Simulation summary

We ran r2SCAN+rVV10 on SiBr4 adsorbed on bare Mo(110) (coverage 0.89 per nm², reacted: split into SiBr (on Mo) and 3 × Br (on Mo), 3 Br-Si bonds opened) and found that its shortest bond length between an Si atom of the adsorbate and an Mo atom of the surface is 2.44 Å and its shortest bond length between an Br atom of the adsorbate and an Mo atom of the surface is 2.65 Å.